First-principles data

InBaGeF (P4/nmm, tetragonal), p-type conduction; HSE06 with spin–orbit coupling; Seebeck coefficient at 900 K (doping 1e+20 per cm³) 16 μV/K
Rh2O3(II)-type gallium(III) oxide, p-type conduction; HSE06 with spin–orbit coupling; Seebeck coefficient at 900 K (doping 1e+18 per cm³) 919 μV/K; Seebeck coefficient at 900 K (doping 1e+19 per cm³) 721 μV/K; Seebeck coefficient at 900 K (doping 1e+20 per cm³) 523 μV/K; Seebeck coefficient at 900 K (doping 1e+21 per cm³) 325 μV/K
K₅Te₃ (I4/m, tetragonal), p-type conduction; r2SCAN with spin–orbit coupling (remark: The undoped crystal's own electrons and holes change the coefficient by 10 μV/K or more up to 10¹⁹ per cm³ at 300 K, up to 10²¹ at 600 K and up to 10²¹ at 900 K, and the second set's often at heavier doping and lower temperature too. Those values, of which some even have their sign reversed, hang on the gap, and on giving electrons and holes the same relaxation time. r2SCAN usually makes a gap too narrow. HSE06 gives these bands a gap of 0.74 eV; The holes are so heavy that they may hop rather than move in bands, which the calculation assumes); Seebeck coefficient at 900 K (doping 1e+21 per cm³) 21 μV/K
Bi₂TeI (R3̄m, rhombohedral), electron carriers; HSE06 with spin–orbit coupling; Seebeck coefficient at 900 K (doping 1e+19 per cm³) 8 μV/K; Seebeck coefficient at 900 K (doping 1e+20 per cm³) -7 μV/K
Ba2GaSnP (P21/m), electrons; HSE06 with spin–orbit coupling; Seebeck coefficient at 900 K (doping 1e+19 per cm³) 2 μV/K
PtCoCuS₄ (Imma, orthorhombic), electron carriers; HSE06 with spin–orbit coupling; Seebeck coefficient at 900 K (doping 1e+18 per cm³) -676 μV/K; Seebeck coefficient at 900 K (doping 1e+19 per cm³) -495 μV/K; Seebeck coefficient at 900 K (doping 1e+20 per cm³) -302 μV/K; Seebeck coefficient at 900 K (doping 1e+21 per cm³) -136 μV/K
TaSe₃ (tantalum triselenide) (P2₁/m, monoclinic), electron carriers; HSE06 with spin–orbit coupling; Seebeck coefficient at 900 K (doping 1e+18 per cm³) 5 μV/K; Seebeck coefficient at 900 K (doping 1e+19 per cm³) 3 μV/K
BiSbTe₃ (P2/m, monoclinic), electron carriers; r2SCAN with spin–orbit coupling (remark: The undoped crystal's own electrons and holes change the coefficient by 10 μV/K or more up to 10¹⁹ per cm³ at 300 K, up to 10¹⁹ at 600 K and up to 10²⁰ at 900 K, and the second set's often at heavier doping and lower temperature too. Those values, of which some even have their sign reversed, hang on the gap, and on giving electrons and holes the same relaxation time. r2SCAN usually makes a gap too narrow. HSE06 gives these bands a gap of 0.12 eV); Seebeck coefficient at 900 K (doping 1e+18 per cm³) 27 μV/K; Seebeck coefficient at 900 K (doping 1e+19 per cm³) 8 μV/K
Ba₅Ta₂O₁₁ (C2/c, monoclinic), electron carriers; HSE06 with spin–orbit coupling; Seebeck coefficient at 900 K (doping 1e+18 per cm³) -701 μV/K; Seebeck coefficient at 900 K (doping 1e+19 per cm³) -503 μV/K; Seebeck coefficient at 900 K (doping 1e+20 per cm³) -306 μV/K; Seebeck coefficient at 900 K (doping 1e+21 per cm³) -124 μV/K
NaYO₂ (sodium yttrium oxide) (C2/c, monoclinic), electron carriers; HSE06 with spin–orbit coupling; Seebeck coefficient at 900 K (doping 1e+18 per cm³) -651 μV/K; Seebeck coefficient at 900 K (doping 1e+19 per cm³) -455 μV/K; Seebeck coefficient at 900 K (doping 1e+20 per cm³) -276 μV/K; Seebeck coefficient at 900 K (doping 1e+21 per cm³) -134 μV/K
27R-silicon carbide, electron carriers; r2SCAN with spin–orbit coupling; Seebeck coefficient at 900 K (doping 1e+18 per cm³) -608 μV/K; Seebeck coefficient at 900 K (doping 1e+19 per cm³) -410 μV/K; Seebeck coefficient at 900 K (doping 1e+20 per cm³) -216 μV/K; Seebeck coefficient at 900 K (doping 1e+21 per cm³) -90 μV/K
AgAuCl4 (C2/c), holes; r2SCAN with spin–orbit coupling (remark: The undoped crystal's own electrons and holes change the coefficient by 10 μV/K or more up to 10¹⁸ per cm³ at 600 K and up to 10¹⁹ at 900 K, and the second set's often at heavier doping and lower temperature too. Those values, of which some even have their sign reversed, hang on the gap, and on giving electrons and holes the same relaxation time. r2SCAN usually makes a gap too narrow. HSE06 gives these bands a gap of 1.83 eV); Seebeck coefficient at 900 K (doping 1e+18 per cm³) -141 μV/K
ordered Bi₂Te₁.₅Se₁.₅ (Cm, monoclinic), p-type conduction; HSE06 with spin–orbit coupling; Seebeck coefficient at 900 K (doping 1e+18 per cm³) -17 μV/K
Ta₄Sr₅O₁₅ (P3̄c1, trigonal), p-type conduction; r2SCAN with spin–orbit coupling (remark: The holes are so heavy that they may hop rather than move in bands, which the calculation assumes); Seebeck coefficient at 900 K (doping 1e+18 per cm³) 881 μV/K; Seebeck coefficient at 900 K (doping 1e+19 per cm³) 683 μV/K; Seebeck coefficient at 900 K (doping 1e+20 per cm³) 484 μV/K; Seebeck coefficient at 900 K (doping 1e+21 per cm³) 286 μV/K
Ba₂Si (dibarium silicide) (Pnma, orthorhombic), p-type conduction; HSE06 with spin–orbit coupling; Seebeck coefficient at 900 K (doping 1e+18 per cm³) -23 μV/K
SnCa₆O₈ (Fm3̄m, cubic), p-type conduction; HSE06 with spin–orbit coupling; Seebeck coefficient at 900 K (doping 1e+18 per cm³) 888 μV/K; Seebeck coefficient at 900 K (doping 1e+19 per cm³) 690 μV/K; Seebeck coefficient at 900 K (doping 1e+20 per cm³) 492 μV/K; Seebeck coefficient at 900 K (doping 1e+21 per cm³) 293 μV/K
In₂Bi₂Se₅ (P3̄m1, trigonal), electron carriers; r2SCAN with spin–orbit coupling (remark: The undoped crystal's own electrons and holes change the coefficient by 10 μV/K or more up to 10²¹ per cm³ at 300 K, up to 10²¹ at 600 K and up to 10²¹ at 900 K, and the second set's often at heavier doping and lower temperature too. Those values, of which some even have their sign reversed, hang on the overlap, and on giving electrons and holes the same relaxation time. r2SCAN can close a real gap. HSE06 gives these bands no gap); Seebeck coefficient at 900 K (doping 1e+18 per cm³) -3 μV/K; Seebeck coefficient at 900 K (doping 1e+20 per cm³) -7 μV/K
InBi₃S₆ (R3m, rhombohedral), p-type conduction; r2SCAN with spin–orbit coupling (remark: The undoped crystal's own electrons and holes change the coefficient by 10 μV/K or more up to 10¹⁸ per cm³ at 600 K and up to 10¹⁹ at 900 K, and the second set's often at heavier doping and lower temperature too. Those values, of which some even have their sign reversed, hang on the gap, and on giving electrons and holes the same relaxation time. r2SCAN usually makes a gap too narrow. HSE06 gives these bands a gap of 0.81 eV); Seebeck coefficient at 900 K (doping 1e+18 per cm³) -128 μV/K
ZrAs₂ (zirconium diarsenide) (Pnma, orthorhombic), electron carriers; r2SCAN with spin–orbit coupling (remark: The undoped crystal's own electrons and holes change the coefficient by 10 μV/K or more up to 10²¹ per cm³ at 300 K, up to 10²¹ at 600 K and up to 10²¹ at 900 K, and the second set's often at heavier doping and lower temperature too. Those values hang on the overlap, and on giving electrons and holes the same relaxation time. r2SCAN can close a real gap. HSE06 gives these bands no gap); Seebeck coefficient at 900 K (doping 1e+18 per cm³) -11 μV/K
TaLa₂LiO₆ (P2₁/c, monoclinic), electron carriers; HSE06 with spin–orbit coupling; Seebeck coefficient at 900 K (doping 1e+18 per cm³) -753 μV/K; Seebeck coefficient at 900 K (doping 1e+19 per cm³) -555 μV/K; Seebeck coefficient at 900 K (doping 1e+20 per cm³) -358 μV/K; Seebeck coefficient at 900 K (doping 1e+21 per cm³) -169 μV/K
HfTe5 (Cmcm), holes; r2SCAN with spin–orbit coupling (remark: The undoped crystal's own electrons and holes change the coefficient by 10 μV/K or more up to 10¹⁹ per cm³ at 300 K, up to 10²⁰ at 600 K and up to 10²⁰ at 900 K, and the second set's often at heavier doping and lower temperature too. Those values, of which some even have their sign reversed, hang on the overlap, and on giving electrons and holes the same relaxation time. r2SCAN can close a real gap. HSE06 gives these bands a gap of 0.06 eV); Seebeck coefficient at 900 K (doping 1e+18 per cm³) -49 μV/K; Seebeck coefficient at 900 K (doping 1e+19 per cm³) -39 μV/K
Cs₃BAs₂ (C2/c, monoclinic), electron carriers; HSE06 with spin–orbit coupling; Seebeck coefficient at 900 K (doping 1e+21 per cm³) -103 μV/K
Bi₂TeS₂ (R3m, rhombohedral), p-type conduction; r2SCAN with spin–orbit coupling (remark: The undoped crystal's own electrons and holes change the coefficient by 10 μV/K or more up to 10¹⁸ per cm³ at 300 K, up to 10¹⁹ at 600 K and up to 10²⁰ at 900 K, and the second set's often at heavier doping and lower temperature too. Those values, of which some even have their sign reversed, hang on the gap, and on giving electrons and holes the same relaxation time. r2SCAN usually makes a gap too narrow. HSE06 gives these bands a gap of 0.31 eV); Seebeck coefficient at 900 K (doping 1e+19 per cm³) 32 μV/K
Re₂SbO₆ (C2/c, monoclinic), electron carriers; HSE06 with spin–orbit coupling; Seebeck coefficient at 900 K (doping 1e+18 per cm³) -4 μV/K; Seebeck coefficient at 900 K (doping 1e+19 per cm³) -4 μV/K; Seebeck coefficient at 900 K (doping 1e+20 per cm³) -4 μV/K
ZnS (P3m1), holes; r2SCAN with spin–orbit coupling; Seebeck coefficient at 900 K (doping 1e+18 per cm³) 727 μV/K; Seebeck coefficient at 900 K (doping 1e+19 per cm³) 529 μV/K; Seebeck coefficient at 900 K (doping 1e+20 per cm³) 333 μV/K; Seebeck coefficient at 900 K (doping 1e+21 per cm³) 153 μV/K
Ga₅AgTe₈ (C2, monoclinic), p-type conduction; r2SCAN with spin–orbit coupling (remark: The undoped crystal's own electrons and holes change the coefficient by 10 μV/K or more up to 10¹⁸ per cm³ at 300 K, up to 10¹⁹ at 600 K and up to 10²⁰ at 900 K, and the second set's often at heavier doping and lower temperature too. Those values, of which some even have their sign reversed, hang on the gap, and on giving electrons and holes the same relaxation time. r2SCAN usually makes a gap too narrow. HSE06 gives these bands a gap of 0.56 eV); Seebeck coefficient at 900 K (doping 1e+19 per cm³) 4 μV/K
shandite-type SnInCo₃S₂, electron carriers; HSE06 with spin–orbit coupling; Seebeck coefficient at 900 K (doping 1e+19 per cm³) 26 μV/K
ordered Hg₀.₂₅Zn₀.₇₅O (Pmn2₁, orthorhombic), p-type conduction; HSE06 with spin–orbit coupling; Seebeck coefficient at 900 K (doping 1e+18 per cm³) 759 μV/K; Seebeck coefficient at 900 K (doping 1e+19 per cm³) 576 μV/K; Seebeck coefficient at 900 K (doping 1e+20 per cm³) 380 μV/K; Seebeck coefficient at 900 K (doping 1e+21 per cm³) 197 μV/K
Ba₃Ge₂N₂ (P2₁/m, monoclinic), electron carriers; HSE06 with spin–orbit coupling; Seebeck coefficient at 900 K (doping 1e+21 per cm³) -9 μV/K
BiLa₂O₅ (P2₁/c, monoclinic), electron carriers; HSE06 with spin–orbit coupling; Seebeck coefficient at 900 K (doping 1e+18 per cm³) -7 μV/K
TeSe (P1, triclinic), electron carriers; r2SCAN with spin–orbit coupling (remark: The undoped crystal's own electrons and holes change the coefficient by 10 μV/K or more up to 10¹⁸ per cm³ at 600 K and up to 10¹⁹ at 900 K, and the second set's often at heavier doping and lower temperature too. Those values hang on the gap, and on giving electrons and holes the same relaxation time. r2SCAN usually makes a gap too narrow. HSE06 gives these bands a gap of 0.86 eV); Seebeck coefficient at 900 K (doping 1e+18 per cm³) -16 μV/K
RuSbAs (Pmn2₁, orthorhombic), electron carriers; HSE06 with spin–orbit coupling; Seebeck coefficient at 900 K (doping 1e+18 per cm³) -52 μV/K